Computed values

## reaction Ir(hfac)(CO)2* → Ir(CO)2* + hfac* on Ir(111) precovered with 4.3 C2H5 per nm², 1.61 nm² cell, hfac: hexafluoroacetylacetonate
rev-vdW-DF2 results
remark: this method missed its lab check on clean surfaces' barriers; the barrier may be too high, as the path starts above the reactants' lowest state; the clean surface's value is doubtful
TS energy shift, covered minus clean surface, gas-referenced: 2.29 eV

## step HCOOH* → COOH* + H* on DMBD-precovered Ru(101̄5) (1.2 DMBD/nm²), 1.69 nm² cell, dmbd: 2,3-dimethylbutadiene
optB88-vdW//rev-vdW-DF2 results
remark: the same calculation in rev-vdW-DF2 missed its lab check on clean surfaces' barriers; the clean surface was searched harder than the layer; the clean surface's cell may differ in width; the clean surface's value is doubtful
TS energy shift, covered minus clean surface, gas-referenced: 0.22 eV

## the reaction Mo(C6H6)2* → Mo(C6H6)* + C6H6* on Mo(110) precovered with 9.1 NH per nm², 1.75 nm² cell
rev-vdW-DF2 results
remark: this method missed its lab check on clean surfaces' barriers; the layer has a lower arrangement that the search missed; the barrier may be too high, as the path starts above the reactants' lowest state; the saddle has no imaginary mode on a rigid slab; the clean surface's value is doubtful; DFT didn't follow the whole path; it binds differently on the clean surface
TS energy shift, covered minus clean surface, gas-referenced: 1.79 eV